First-principles data

With PET-OMat-S (machine-learned potential), we obtain for Mn2C (Pnnm) a formation energy of -0.14 eV/atom.
With DFT (r2SCAN), we obtain for GdPdSn2 (P4/nmm) a volume of 23.5 Å³/atom.
With DFT (LDA), we obtain for Ba₂AsTaO₆ (Fm3̄m) a bulk modulus of 165 GPa.
With hybrid DFT (HSE06), we obtain for Mg2ZnHgTe4 (Pm) a volume of 32.9 Å³/atom.
With PET-OMat-S (machine-learned potential), we obtain for Pt₄Ni₃PdAu₄Al₄ (I4mm) an elastic constant C44 of 59.44 GPa, a Poisson's ratio (Hill average) of 0.370, a longitudinal speed of sound in a polycrystal of 4.029 km/s, a transverse speed of sound in a polycrystal of 1.829 km/s and an elastic Debye temperature of 250.6 K.
With MVS, we obtain for PdNiAu₆ (I4/mmm) a density of states within about 0.2 eV of the Fermi level of 0.440 states/eV per atom.
Calculations on Al₂B₂PAs₃ (Cm) with SCAN+rVV10 yield a calculated band gap of 0.74 eV.
Calculations on RbLiHgTe₂ (I4̄m2) with DFT (PBEsol) yield a density of 5.845 g/cm³, a mean distance to the nearest neighbour of 3.047 Å, a lattice constant a of 4.549 Å, a lattice constant c of 15.05 Å and a mean distance from the Rb site to its 8 nearest neighbours of 3.805 Å.
With PET-OMat-S (machine-learned potential), we obtain for V₅MnFe₄ (P4/mmm) a volume of 11.9 Å³/atom.
With DFT (r2SCAN), we obtain for Pb₂Cd₃SeTe₄ (I4mm) (under 3 GPa pressure) a lattice constant a of 4.344 Å, a lattice constant c of 30.04 Å, a density of 7.855 g/cm³, a mean distance to the nearest neighbour of 2.923 Å, a shortest distance from Te to its first shell of neighbours of 2.839 Å and a longest distance from Te to its first shell of neighbours of 3.180 Å.
With PET-OMat-S (machine-learned potential), we obtain for ordered Sc₀.₆₂₅Ga₀.₃₇₅N (Cmmm) an elastic Debye temperature of 729.4 K.
Calculations on C28H30O2S2 (P-1) (at 3 GPa) with HSE06+D3(BJ) (remark: doubtful: the cell isn't fully relaxed) yield a lowest optical phonon at the zone centre (negative if imaginary) of 49.45 cm⁻¹.